{"compound": "Al₂ZnMo", "space_group": "I4̄m2, no. 119", "method": "HISS", "Voigt–Reuss–Hill shear modulus [GPa]": 120.4, "Hill Young's modulus E_H [GPa]": 287.7, "second-order elastic constant C11 [GPa]": 282.2, "second-order elastic constant C12 [GPa]": 134.8, "second-order elastic constant C13 [GPa]": 64.10, "second-order elastic constant C33 [GPa]": 324.1}
{"compound": "Ca2AlIn3O8", "space_group": "Pm", "method": "MACE-MPA-0 (machine-learned potential)", "Voigt–Reuss–Hill shear modulus [GPa]": 34.25, "Hill Young's modulus E_H [GPa]": 93.43, "highest phonon frequency at q = 0 for the cell used in the calculation [cm⁻¹]": 631.0, "Poisson's ratio (Voigt–Reuss–Hill average)": 0.364, "aggregate compressional wave velocity V_P [km s⁻¹]": 5.609, "transverse elastic wave velocity in the polycrystal [km s⁻¹]": 2.595}
{"compound": "GaZn₂CaSi", "space_group": "I4mm, no. 107", "method": "PET-OMat-S (machine-learned potential)", "Voigt–Reuss–Hill shear modulus [GPa]": 42.24, "Hill Young's modulus E_H [GPa]": 103.3, "second-order elastic constant C11 [GPa]": 115.6, "second-order elastic constant C12 [GPa]": 26.42, "second-order elastic constant C13 [GPa]": 34.98, "second-order elastic constant C33 [GPa]": 137.3}
{"compound": "Zn₄Se₂STe", "space_group": "Cm, no. 8", "method": "PET-MAD-S 1.6 (machine-learned potential)", "Voigt–Reuss–Hill shear modulus [GPa]": 28.19, "Hill Young's modulus E_H [GPa]": 72.97, "highest phonon frequency at q = 0 for the cell used in the calculation [cm⁻¹]": 284.4, "energy relative to the composition-weighted average of Zn₄S₃Te and Zn₄Se₃Te in their Cm forms [meV per atom]": 5.513, "Poisson's ratio (Voigt–Reuss–Hill average)": 0.294, "aggregate compressional wave velocity V_P [km s⁻¹]": 4.334}
{"compound": "MoRe₂S₅Se", "space_group": "Cm, no. 8", "method": "PET-OMAD-S+D3(BJ) (machine-learned potential)", "Voigt–Reuss–Hill shear modulus [GPa]": 44.81, "Hill Young's modulus E_H [GPa]": 111.9, "Poisson's ratio (Voigt–Reuss–Hill average)": 0.248}
{"compound": "Mo₂YB₆", "space_group": "P6/mmm, no. 191", "method": "MACE-MPA-0 (machine-learned potential)", "Voigt–Reuss–Hill shear modulus [GPa]": 165.3, "Hill Young's modulus E_H [GPa]": 400.4, "second-order elastic constant C11 [GPa]": 494.7, "second-order elastic constant C12 [GPa]": 78.51, "second-order elastic constant C13 [GPa]": 153.0, "second-order elastic constant C33 [GPa]": 335.3}
{"compound": "FeCoScGe₂", "space_group": "I4̄m2, no. 119", "method": "MACE-MPA-0 (machine-learned potential)", "Voigt–Reuss–Hill shear modulus [GPa]": 47.77, "Hill Young's modulus E_H [GPa]": 127.3, "second-order elastic constant C11 [GPa]": 157.1, "second-order elastic constant C12 [GPa]": 86.29, "second-order elastic constant C13 [GPa]": 120.6, "second-order elastic constant C33 [GPa]": 209.7}
{"compound": "CuTaAl6", "space_group": "P4/mmm", "method": "EAM (force field)", "Voigt–Reuss–Hill shear modulus [GPa]": 25.01, "Hill Young's modulus E_H [GPa]": 68.47, "second-order elastic constant C11 [GPa]": 105.5, "second-order elastic constant C12 [GPa]": 94.61, "second-order elastic constant C13 [GPa]": 74.99, "second-order elastic constant C33 [GPa]": 93.36}
{"compound": "Sc₂O₂S", "space_group": "Immm, no. 71", "method": "MACE-MPA-0 (machine-learned potential)", "Voigt–Reuss–Hill shear modulus [GPa]": 46.55, "Hill Young's modulus E_H [GPa]": 120.2, "highest phonon frequency at q = 0 for the cell used in the calculation [cm⁻¹]": 547.1, "Poisson's ratio (Voigt–Reuss–Hill average)": 0.292, "aggregate compressional wave velocity V_P [km s⁻¹]": 7.031, "transverse elastic wave velocity in the polycrystal [km s⁻¹]": 3.813}
{"compound": "Fe₃VZr₂", "space_group": "R3̄m, no. 166", "method": "MACE-MPA-0 (machine-learned potential)", "Voigt–Reuss–Hill shear modulus [GPa]": 54.75, "Hill Young's modulus E_H [GPa]": 148.0, "second-order elastic constant C11 [GPa]": 284.9, "second-order elastic constant C12 [GPa]": 122.8, "second-order elastic constant C13 [GPa]": 113.7, "second-order elastic constant C33 [GPa]": 233.9}
{"compound": "LaCo2GeP", "space_group": "I4mm", "method": "MACE-MPA-0 (machine-learned potential)", "Voigt–Reuss–Hill shear modulus [GPa]": 63.15, "Hill Young's modulus E_H [GPa]": 159.4, "second-order elastic constant C11 [GPa]": 219.4, "second-order elastic constant C12 [GPa]": 68.04, "second-order elastic constant C13 [GPa]": 87.69, "second-order elastic constant C33 [GPa]": 117.9}
{"compound": "BiLu₂PO₈", "space_group": "C2, no. 5", "method": "SevenNet-0 (machine-learned potential)", "Voigt–Reuss–Hill shear modulus [GPa]": 36.61, "Hill Young's modulus E_H [GPa]": 100.9, "Poisson's ratio (Voigt–Reuss–Hill average)": 0.378, "aggregate compressional wave velocity V_P [km s⁻¹]": 4.764, "transverse elastic wave velocity in the polycrystal [km s⁻¹]": 2.109, "Debye temperature from elastic wave velocities [K]": 308.9}
{"compound": "PtHfSi", "space_group": "F4̄3m, no. 216", "method": "MACE-MPA-0 (machine-learned potential)", "Voigt–Reuss–Hill shear modulus [GPa]": 62.92, "Hill Young's modulus E_H [GPa]": 169.8, "second-order elastic constant C11 [GPa]": 256.7, "second-order elastic constant C12 [GPa]": 153.0, "second-order elastic constant C44 [GPa]": 71.60, "Poisson's ratio (Voigt–Reuss–Hill average)": 0.349}
{"compound": "SnInCu", "space_group": "P4₂/mmc, no. 131", "method": "PET-OMat-S (machine-learned potential)", "Voigt–Reuss–Hill shear modulus [GPa]": 18.43, "Hill Young's modulus E_H [GPa]": 49.89, "relative energy E_rel (reference: F4̄3m structure) [meV per atom]": 0.07, "Poisson's ratio (Voigt–Reuss–Hill average)": 0.353, "aggregate compressional wave velocity V_P [km s⁻¹]": 3.307, "transverse elastic wave velocity in the polycrystal [km s⁻¹]": 1.576}
{"compound": "Al₂ZnCu₅", "space_group": "Cmmm, no. 65", "method": "SevenNet-l3i5 (machine-learned potential)", "remark": "doubtful: it relaxed to a cell whose proportions differ from the given one's by over 8%", "Voigt–Reuss–Hill shear modulus [GPa]": 28.77, "Hill Young's modulus E_H [GPa]": 80.16, "Poisson's ratio (Voigt–Reuss–Hill average)": 0.393, "aggregate compressional wave velocity V_P [km s⁻¹]": 4.802, "transverse elastic wave velocity in the polycrystal [km s⁻¹]": 2.015, "Debye temperature from elastic wave velocities [K]": 290.0}
{"compound": "rhombohedral SnCdO₃", "method": "PBEsol", "Voigt–Reuss–Hill shear modulus [GPa]": 45.42, "Hill Young's modulus E_H [GPa]": 123.3, "second-order elastic constant C11 [GPa]": 259.5, "second-order elastic constant C12 [GPa]": 138.0, "second-order elastic constant C13 [GPa]": 95.24, "second-order elastic constant C33 [GPa]": 171.6}